crystal & symmetry & system & functional & remark & result \\
\hline
nonpolar layered hexagonal AlN in which the layers are held flat, beryllium substitutes for 18.8% of the cations and 6.25% of the nitrogen sites are left empty to compensate & - & zero stress, one Al39Be9N45 special quasirandom structure (SQS) & r2SCAN+rVV10 & - & ECN of Al 4.5; mean bond distance of Al to its bonded neighbours 1.925 angstrom; ECN of Be 3.3; mean bond distance of Be to its bonded neighbours 1.768 angstrom; ECN of N 4.5; mean bond distance of N to its bonded neighbours 1.896 angstrom \\
gaseous Co(MeCp)(C4H6) & - & name: (butadiene)(methylcyclopentadienyl)cobalt & r2SCAN-D4//ωB97X-D3(BJ) & not checked against measurements; a ground state's spin is unsure & vertical detachment energy of the rearranged anion 1.08 eV \\
amorphous In-Zn-O with In:Zn = 1:2 & - & O atom (neighbours Zn at 1.95 Å (which has 4 O), Zn at 1.96 Å (4 O), Zn at 2.01 Å (4 O), In at 2.28 Å (7 O)), defect-free quenched configuration #3, spectral broadening 1 eV, measured ZnO peak used as the energy calibration standard & r2SCAN with a full core hole & not checked against measurements; a learned potential made the glass & peak absorption cross section at the oxygen K edge (1st peak out of 3) 0.96 Mb; peak absorption cross section at the oxygen K edge (2nd peak out of 3) 1.03 Mb; maximum cross-section of the 3rd of 3 peaks in the O K-edge absorption spectrum 0.40 Mb \\
bilayer of GaSe-type In2SSe (S-In-In-Se from the bottom) on GaSe-type In2SSe (Se-In-In-S from the bottom) in AbbA AbbA stacking & - & anion positions in capital letters, lowest atomic plane first & rev-vdW-DF2 & not checked against measurements; sensitive to the choice of valence shells & ΔE vs. AbbA BccB stacking 96.57 meV per unit cell; interlayer spacing d (between the facing atomic planes) 3.702 angstrom \\
a-In–Ga–Zn–O with cation ratio In:Ga:Zn = 2:1:3 & - & O atom (neighbours Ga at 1.79 Å (which has 4 O), In at 2.13 Å (5 O), In at 2.17 Å (4 O); 2.68 Å from the defect) at an O vacancy (charge 0; the missing O was bonded to 1 In, 2 Ga and 1 Zn; nearest metals Ga at 1.5 Å, In at 1.9 Å, Zn at 2.0 Å, Ga at 2.4 Å and In at 3.2 Å), spectrum broadened by 1 eV, photon energies calibrated using the experimental ZnO peak & r2SCAN with half a core hole & not checked against measurements; a learned potential made the glass & peak absorption cross section at the oxygen K edge (1st peak out of 4) 0.91 Mb; peak absorption cross section at the oxygen K edge (2nd peak out of 4) 0.78 Mb; maximum cross-section of the 3rd of 4 peaks in the O K-edge absorption spectrum 1.04 Mb; absolute height of the 4th of 4 oxygen K-edge XAS peaks 0.65 Mb \\
ZrO2(-111) (monoclinic, hydroxylated, bridging OH at 4.5 nm⁻²) & - & C atom (bonded to 2 H, N and C) of intact adsorbed BuNH2, θ = 0.75 nm⁻² & PBEsol ΔSCF on r2SCAN+rVV10 geometries & not checked against measurements; a bond of the surface opens & core-level C 1s binding-energy shift (relative to C bonded to 2 H, N and C in gaseous BuNH2) -0.79 eV \\
zinc blende GaN co-doped with 12.5% Be and 12.5% Ge on the cation sites & - & zero stress, one Ga36Be6Ge6N48 special quasirandom structure (SQS) & HSE06 on r2SCAN+rVV10 geometries & not checked against measurements & E_VBM − E_VBM(wurtzite), aligned at the anions -0.31 eV; CBM relative to wurtzite CBM (aligned at the anions) -0.06 eV \\
4H-SiC & - & Al atom occupying a Si lattice site (Al_{Si}), 4H polytype, charge 0, spin 1/2, on the hexagonal site of Si, about C1 symmetry, nucleus: C with 4 Si at 1.89 to 1.90 Å, 6.25 Å from the atom with the most spin & HSE06 & the cell is far too small for this state; sensitive to the k-mesh; rough, as it's sensitive to the k-mesh & isotropic ¹³C hyperfine coupling constant 3.72 MHz; axial component b of the carbon-13 hyperfine tensor (A∥ = a + 2b) 5.53 MHz \\
HfZrO4 & Pc & N on O's site next to Ta on Hf's site, an ordered alloy, in its lowest form at each charge & r2SCAN & not checked against measurements & relaxation volume ΔV_rel of the -2 charge state, Fermi energy at the valence band edge 5.5 Å^3; relaxation volume ΔV_rel of the -2 charge state, Fermi energy at the conduction band edge 1.3 Å^3; slope of defect formation energy vs. (001) biaxial tensile strain, charge state -2, Fermi level at VBM -66 meV/%; strain derivative of the defect formation energy under uniaxial tension along [100], charge state -2, Fermi level at the VBM 20 meV/% \\
a shorted capacitor of tetragonal (P4mm) PbZr0.5Ti0.5O3 (001) between Au(001) electrodes & - & 17 cation planes thick, ending in PbO, ordered alloy, fcc Au strained to fit the film, abrupt single-domain model & RPBE on r2SCAN+rVV10 geometries & the same calculation in r2SCAN+rVV10 missed its lab check; includes any change in the interface's bonding & electron barrier change ΔΦn upon polarization switching (away from the electrode minus toward it) 1.13 eV \\
F-bearing amorphous Al2O3, rearranged & - & one impact of a neutral 25 eV H atom, normal incidence, aim point 0.1 Å from the highest-lying Al, line–atom distances 0.84 Å (F, 1.3 Å above top) and 0.10 Å (Al, at top), 0 K slab, depth = distance below the highest host atom, negative when above & r2SCAN molecular dynamics & one trajectory, not a mean; a learned potential made the glass & potential energy gained by the system at time 0.1 fs -0.01 eV; potential energy gained by the system at time 1 fs 0.01 eV; potential energy gained by the system at time 2 fs 0.23 eV; potential energy gained by the system at time 2.9 fs 1.08 eV; potential energy gained by the system at time 3.8 fs 3.11 eV; potential energy gained by the system at time 4.9 fs 12.16 eV \\
single Re adatom at a B-type step on Re(0001) & - & - & transition-state theory on r2SCAN+rVV10 & this method missed its lab check on barriers & rate constant k(25 °C) per path for descent of the step by hopping 1.2e-10 s⁻¹; rate constant k(100 °C) per path for descent of the step by hopping 3.7e-06 s⁻¹; rate constant k(250 °C) per path for descent of the step by hopping 0.52 s⁻¹; rate constant k(400 °C) per path for descent of the step by hopping 370 s⁻¹ \\
a-Ga2O3 & - & Ga atom (bonded to 4 O; 2.53 Å from the defect) at an O vacancy (charge +2; the missing O was bonded to 2 Ga; nearest metals Ga at 2.5 Å, Ga at 2.9 Å, Ga at 3.2 Å, Ga at 3.4 Å and Ga at 3.6 Å) & r2SCAN & such values missed their lab check; a learned potential made the glass; includes a lasting rearrangement of the glass & gallium-71 quadrupolar coupling C_Q 12.6 MHz; asymmetry parameter η of the electric field gradient tensor 0.85 \\
Ge(100)-(2×1) with one OH and one H on each dimer, all OH on the same side of the dimer row, after replacing 2.3 OH per nm² by Cl & - & removal of one surface atom as GeCl2(g), 1.28 nm² surface cell & RPBE//r2SCAN+rVV10 & not checked against measurements; an upper bound & removal energy at the easiest site found, with any ligands taken from the surface 2.25 eV \\
monoclinic HfO2 & - & F–Ca complex (F_{i}–Ca_{Hf}), net spin moment: 0 μB for charge -1, 1 μB for charge -2 & r2SCAN & the same atoms are lower as another defect; a lower electronic state was found; it has rearranged away from the named sites; one charge is never the lowest (negative U); from an extrapolated curve; such barriers missed their lab check, and real ones can be far lower & classical electron-capture energy barrier from the crossing of the configuration-coordinate curves, initial charge -1 0.06 eV; electron capture barrier from Marcus theory (initial charge state -1) 0.00 eV \\
Hdmap adsorbed on Al/Cu-terminated θ-CuAl2(101) & - & Hdmap: 1-dimethylamino-2-propanol & rev-vdW-DF2 & - & vibrational zero-point energy change accompanying adsorption 0.03 eV; net atoms-in-molecules (AIM) charge of the adsorbate -0.25 e; ΔWF on adsorption, 1.41 nm² per adsorbate -1.32 eV; highest unscaled harmonic adsorbate frequency ω_max 3040 1/cm \\
solid Pb(C11H21Si2)2 (C11H21Si2 has SMILES C[Si](C)(C)c1cc[c-]([Si](C)(C)C)c1) & - & molecular solid, space group: P21/c, formula units per primitive cell: 4 & PBE0-D4//rev-vdW-DF2 & the same calculation in rev-vdW-DF2 missed its lab check on differences between like compounds & static sublimation energy without vibrational contributions 135.1 kJ/mol; subl. enthalpy (298 K, ΔE_static − 2RT approximation) 130.1 kJ/mol; D4 dispersion correction to the static sublimation energy 151.8 kJ/mol \\
α-cristobalite SiO2(101) slab with 4.9 single Si–OH groups per square nanometer of surface & - & reaction O-GaEt(OH)* + H2O → O-Ga(OH)2* + C2H6 (co-reactant's ligand exchange; following O-H* + GaEt3 → O-GaEt2* + C2H6 and then O-GaEt2* + H2O → O-GaEt(OH)* + C2H6; the grafted Ga is bonded to one O and one OH of the surface), 1.63 nm² supercell & r2SCAN+rVV10 & - & calculated thin-slab Eg including surface states prior to reaction 5.55 eV; calculated post-reaction bandgap of the thin slab with surface states included and any volatile product desorbed 5.29 eV \\
gaseous RuH(CO)2 & - & name: dicarbonylhydridoruthenium & G0W0@ωB97X-D3(BJ)//ωB97X-D3(BJ) & not checked against measurements & ionisation energy of occupied level 13, counted from the highest, degenerate levels grouped 34.6 eV \\
clean strained Si(001)-(2×1), ε∥ = +3.0% & - & neutral Ga atom on Si's site, 2.51 nm² surface cell & RPBE//r2SCAN+rVV10 & r2SCAN+rVV10 missed its lab check; a bare dimer is flat rather than buckled in some state; a structure isn't fully relaxed; its electronic state is in doubt; on this stretched face a flat dimer may be lower; the reference has a trapped carrier, so it depends on that one's depth & segregation energy from the ninth to the second atomic layer, negative if favourable -0.62 eV \\
the gas-phase protolysis WH(CH3)5 + H2 → WH2(CH3)4 + CH4 & - & - & transition-state theory with Eckart tunneling on ωB97M-V//ωB97X-D3(BJ) & this method missed its lab check on rates & common logarithm of the limiting high-pressure reaction probability per collision at 100 °C -8.3; common logarithm of the limiting high-pressure reaction probability per collision at 200 °C -7.5; common logarithm of the limiting high-pressure reaction probability per collision at 300 °C -6.9; common logarithm of the limiting high-pressure reaction probability per collision at 400 °C -6.5 \\
chlorine–oxygen-vacancy complex in the vicinity of the Si(001)–HfO2 interface & - & depth 0.3 Å into a-HfO2 above interface 1, the upper Si(001) face & HSE06 & one site in one model; one charge is only metastable; the defect moves or rebonds away from this site; includes a wider rearrangement of the stack; this method missed its lab check & Fermi energy relative to the Si VBM at which charge states +1 and -1 are equally stable 1.33 eV \\
reaction Ni(Me-amd)2* → Ni(CH3NC(CH3)NCH2)(Me-amd)* + H* on Al/Ni-terminated NiAl(110) precovered with 21.9 Ni per nm² & - & 1.64 nm² cell, Me-amd: N,N'-dimethylacetamidinate & rev-vdW-DF2 & the program warned about an electronic state & transition-state C–H bond length for the bond being broken 1.54 angstrom; abs(ν_imag) at the TS, rigid slab 926 1/cm; net adsorbate charge at the transition state from Bader analysis -0.17 e; zero-point energy correction to the forward activation energy -0.17 eV \\
WSi2 & I4/mmm, tetragonal & interstitial Rh atom (Rh_{i}) & r2SCAN & - & Rh Bader charge -2.79 e; atomic magnetic moment of rhodium 0 μB; defect relaxation volume 25.2 Å^3; minimum Rh-Si distance 2.14 angstrom; minimum Rh-W distance 2.66 angstrom \\
the gas-phase ligand exchange MoO2Cl2 + Ga(CH3)3 → MoO2(CH3)Cl + Ga(CH3)2Cl & - & - & transition-state theory with Eckart tunneling on ωB97M-V//ωB97X-D3(BJ) & not checked against measurements; overstated, as the saddle lies below the reactants & common logarithm of the limiting high-pressure reaction probability per collision at 100 °C -6.3; common logarithm of the limiting high-pressure reaction probability per collision at 200 °C -6.2; common logarithm of the limiting high-pressure reaction probability per collision at 300 °C -6.1; common logarithm of the limiting high-pressure reaction probability per collision at 400 °C -6.0 \\
amorphous Ga-Zn-O with Ga:Zn = 1:2 & - & O atom (bonded to 4 Zn; 2.80 Å from the defect) at an O vacancy holding one H (charge +1; as H on metal; the missing O was bonded to 1 Ga and 3 Zn; nearest metals Ga at 1.9 Å, Zn at 2.0 Å, Zn at 2.5 Å, Zn at 2.6 Å and Zn at 3.5 Å) & r2SCAN & not checked against measurements; a learned potential made the glass; without the cell's charged background, about 0.2 eV higher per unit of positive charge; with the core hole its sign may differ & O 1s BE shift (initial state only) vs. mean O BE of the defect-free film 0.01 eV; initial-state O 1s core-level binding energy shift relative to the same atom in the defect-free structure 0.07 eV \\
zincblende BAs & - & Si–As complex (Si_{B}–As_{B}), charge -1, atom: As with 4 As at 2.38 to 2.72 Å and 1 Si at 2.52 Å, part of the defect & PBEsol ΔSCF on r2SCAN geometries & such values missed their lab check; one k-point can split like atoms by about 0.3 eV & change in arsenic 3d binding energy from its perfect-crystal value -1.31 eV \\
clean strained Si(001)-(2×1), ε∥ = +1.5% & - & reaction Sn (adatom) + Si (top layer) → Sn (top layer) + Si (adatom) (an adatom's exchange into the top layer), 2.44 nm² surface cell & r2SCAN+rVV10 & its electronic state is in doubt & zero-point correction to the activation barrier -0.01 eV \\
hydroxylated MgO(111), with 13.1 bridging OH per nm² & - & surface O atom (bonded to 3 Mg, and to W of the adsorbate; 0.4 Å above the adsorbate-free surface's top heavy atom) beside intact adsorbed WF6, coverage 1.09 per nm² & r2SCAN on r2SCAN+rVV10 geometries & at best metastable, as a reacted form is lower; a bond of the surface opens & initial-state Bader charge of O (no core hole) -1.23 e; O Bader charge (core-hole state, incl. hole charge) -0.77 e \\
the reaction Al(C2H5)2(hfac)* → Al(C2H5)2* + hfac* on Al/Cu-terminated η2-CuAl(001) (axes b < c < a) & - & hfac: hexafluoroacetylacetonate & RPBE//rev-vdW-DF2 & a lower path, on which other bonds change too, may exist; only an estimate, as no saddle converged & forward activation barrier from the adsorbed reactant 1.70 eV; apparent activation energy relative to the gas-phase reactant 1.01 eV \\
a-In–Ga–Zn–O with cation ratio In:Ga:Zn = 3:2:1 & - & O atom (bonded to 1 In and 3 Ga; 2.42 Å from the defect) at interstitial H (charge -1; as H on metal; nearest metals In at 1.8 Å, Ga at 2.0 Å, Zn at 2.0 Å, Ga at 2.8 Å and Ga at 3.1 Å) & r2SCAN & such values missed their lab check; a learned potential made the glass; usually not the lowest form at this charge & C_Q(¹⁷O) 4.92 MHz; asymmetry parameter η of the electric field gradient tensor 0.35 \\
Mo at the Σ27 (115)[1-10] symmetric tilt grain boundary in fcc Cu & - & one solute atom per 1.00 nm² & PBEsol & the same calculation in r2SCAN missed its lab check & segregation energy at the most stable site, relative to a substitutional site in bulk Cu (negative = favorable segregation) -0.45 eV \\